crystal	space group	case	method	remark	result	experiment
Ti2HfCN2	P-3m1	neutral C vacancy, 24-atom cell	LDA	-	average nearest-neighbor outward relaxation at the defect site 0.094 angstrom; largest atomic shift in the host crystal 0.094 angstrom	-
ZrTa2C3	P-3m1	(10-10) surface, 11.0 Å film	GGA-PBE	doubtful: it includes the strain energy of another functional's geometry	specific surface energy 3.59 J/m^2	-
TaMoS4	Pm, No. 6	-	GGA-PBE	-	D(E) averaged from about 0.2 eV below to about 0.2 eV above EF 0.436 states/eV per atom	-
(010) ordered Mg0.8Cd0.2O surface	Immm, No. 71	8.8 Å thick	PBE+D3	-	ionization potential (IP) 4.85 eV	-
(001) W2Re surface	Fmmm, No. 69	6.6 Å thick	revPBE	-	work function φ 4.48 eV	-
PbSnNF	Pmm2	-	LDA	-	D(E) averaged from about 0.2 eV below to about 0.2 eV above EF 0.212 states/eV per atom; avg. Fermi velocity vF 4.281 10⁵ m/s	-
TaNbSe8	P422	(110) surface, 8.3 Å film	GGA-PBEsol	doubtful	density of states at the Fermi level 0.482 states/eV per atom	-
(11-20) InGa2AsSb2 surface	P3m1, No. 156	4.4 Å thick	r2SCAN+D4	-	computed smallest direct gap 1.638 eV	-
(110) chalcopyrite cadmium germanium phosphide surface	-	4.0 Å thick	GGA-PBEsol	-	electron affinity χ 4.42 eV	CdGeP2 (chalcopyrite, I-42d): electron affinity 3.98 eV
Sn2SiGe3	P3m1, No. 156	phosphorus dopant on a germanium site (next to 1 Si and 3 Sn), sublattice concentration 1/12	r2SCAN+SOC	doubtful: it includes the strain energy of another functional's geometry	energy of substitution 0.20 eV	-
HgS	P63mc	Ga substituting for Hg (site 2 of 3), 1 in 18	PET-OMAD-S (machine-learned potential)	-	energy of substitution -1.15 eV	-
(11-20) ordered PbS0.5Se0.5 surface	R-3m, No. 166	4.3 Å thick	GGA-PBE	-	electron affinity χ 3.14 eV	-
(100) AlB2N2P surface	Imm2, No. 44	7.7 Å thick	PBE+D3	-	work function φ 4.47 eV	-
Sc2In	P63/mmc, No. 194	-	PET-MAD-S 1.6 (machine-learned potential)	-	formation energy from the elements -0.47 eV atom⁻¹	-
ordered LiGa0.5Al0.25In0.25O2	C2, No. 5	-	HSE	doubtful: it includes the strain energy of another functional's geometry	enthalpy of mixing ΔH_mix from the C2221 end members Li2GaAlO4 and Li2GaInO4 8.786 meV atom⁻¹	-
2H-WTe2	P63/mmc	sheet, 1 layer	HSE06@PBE	-	electron affinity χ 3.29 eV	-